DFT results

The reaction [C6H6N]* + HfCl4 → Cl* + [C6H6N]HfCl3 at a full inhibitor layer of aniline (bound by aniline + OH* → C6H6N* + H2O; 4.6 per nm²) on hydroxylated monoclinic HfO2(-111), with 2.3 terminal OH and 2.3 bridging OH per nm² (1.31 nm² cell, gas at 10 Pa) was studied in transition-state theory on optB88-vdW//r2SCAN+rVV10 (remark: not checked against measurements; a higher saddle may lie on the way; an unconfirmed saddle; with estimated vibrations), where its activation energy of the reaction from the adsorbed state, from the local Arrhenius slope at 250 °C equals 2.98 eV, its common logarithm of the forward reaction rate coefficient (per second, from the adsorbed state) at 250 °C equals -17.6, its log10 kr (reverse reaction, kr in s⁻¹) at 250 °C equals -15.6 and its log10 of the reactive sticking coefficient at 250 °C equals -30.7.
Within transition-state theory on r2SCAN+rVV10, the reaction O-H* + Ru(EtCp)2 → O-Ru(EtCp)* + EtCpH (Ru(EtCp)2 = bis(ethylcyclopentadienyl)ruthenium) at a full inhibitor layer of (dimethylamino)dimethyl(3,3,3-trifluoropropyl)silane (bound by SiMe2(C2H4CF3)(NMe2) + H* → SiC5H10F3* + C2H7N; 2.1 per nm²), less one molecule per cell, on amorphous SiO2 with 4.1 OH per 100 Å² of surface (lateral cell area 1.45 nm², under 10 Pa of gas) (remark: not checked against measurements; from a constrained structure, not a true saddle; one patch of a glass that a learned potential made; the slab has a lower form; with estimated vibrations) is found to have an activation energy of the reaction from the adsorbed state, from the local Arrhenius slope at 250 °C of 2.55 eV, a log10 of the frequency factor for reaction of the adsorbed molecule in s⁻¹ at 250 °C of 11.1, a common logarithm of the forward reaction rate coefficient (per second, from the adsorbed state) at 250 °C of -13.5, a log10 kr (reverse reaction, kr in s⁻¹) at 250 °C of 2.3 and a log10 of the reactive sticking coefficient at 250 °C of -21.7.
Within transition-state theory on r2SCAN+rVV10, the reaction [C5H7O2]* + Ru(cymene)(chd) → [C5H7O2]Ru(cymene)* + chd (Ru(cymene)(chd) = (1,3-cyclohexadiene)(p-cymene)ruthenium) at a full inhibitor layer of acetylacetone (enol) (bound by Hacac → C5H7O2* + ½ H2; 3.4 per nm²) on clean TiN(100) surface (lateral cell area 1.78 nm², under 10 Pa of gas) (remark: not checked against measurements; from a constrained structure, not a true saddle; its electronic state is in doubt; with estimated vibrations) is found to have an activation energy of the reaction from the adsorbed state, from the local Arrhenius slope at 250 °C of 5.38 eV, a log10 of the frequency factor for reaction of the adsorbed molecule in s⁻¹ at 250 °C of 12.6 and a common logarithm of the forward reaction rate coefficient (per second, from the adsorbed state) at 250 °C of -39.3.